When Sb2GaP3 (R3) is calculated with DFT-PBEsol, the density of states within about 0.4 eV of the Fermi level is 0.365 states/eV per atom. We ran DFT-HSE06 on Nb$_4$Ni$_4$SiGe$_3$ (I4mm, #107) (uniaxial ε_[110] = +1.5%, ε$_⊥$ = 0) and found that its density of states within about 0.4 eV of the Fermi level is 0.571 states/eV per atom, its energy relative to the unstrained cell is 2.709 meV/atom and its uniaxial stress, positive in tension is 4.080 GPa. When TaTiRh4Al6 (I4/mmm) is calculated with optB88-vdW, the density of states within about 0.4 eV of the Fermi level is 0.366 states/eV per atom and the energy of mixing from TiRh2Al3 and TaRh2Al3 in the P4/mmm structure is -9.559 meV/atom. When Ni$_9$In$_2$Sb (P$\bar{3}$m1, #164) is calculated with BEEF-vdW, the density of states within about 0.4 eV of the Fermi level is 1.107 states/eV per atom, the spin polarisation near the Fermi level is -10.67 %, the largest spin moment on one atom is 0.092 μB and the energy of mixing from Ni3In and Ni3Sb in the Pm-3m structure is -18.11 meV/atom. We ran DFT (LDA) on NiPdSi$_4$ (P4/mmm, #123) (remark: doubtful) and found that its density of states within about 0.4 eV of the Fermi level is 0.304 states/eV per atom. We ran DFT-r2SCAN on RuPdO$_4$ (Cmmm, #65) and found that its density of states within about 0.4 eV of the Fermi level is 0.574 states/eV per atom. When MoW2Co (Ama2) is calculated with MS1, the density of states within about 0.4 eV of the Fermi level is 0.809 states/eV per atom, the spin polarisation near the Fermi level is -17.38 %, the largest spin moment on one atom is 1.484 μB and the energy of mixing from Mo3Co and W3Co in the Pm-3n structure is -5.961 meV/atom. We ran DFT-r2SCAN on ZrSeTe (P3m1) and found that its density of states within about 0.4 eV of the Fermi level is 0.192 states/eV per atom. When Bi$_3$S$_3$Te$_2$ (I4/mmm, #139) is calculated with HSE06+D3(BJ), the density of states within about 0.4 eV of the Fermi level is 0.397 states/eV per atom. When A15 Mo$_3$Ge is calculated with DFT-HSE06, the density of states within about 0.4 eV of the Fermi level is 0.394 states/eV per atom. We ran DFT-PBEsol on WPd$_4$ (I4/m, #87) and found that its density of states within about 0.4 eV of the Fermi level is 0.691 states/eV per atom. We ran DFT (LDA) on MnPb2 (I4/mcm) (remark: not the ground state) and found that its density of states within about 0.4 eV of the Fermi level is 0.855 states/eV per atom, its spin polarisation near the Fermi level is -36.65 %, its largest spin moment on one atom is 3.441 μB, its shear modulus (Hill average) is 27.95 GPa, its Young's modulus (Hill average) is 70.98 GPa and its elastic constant C11 is 88.73 GPa.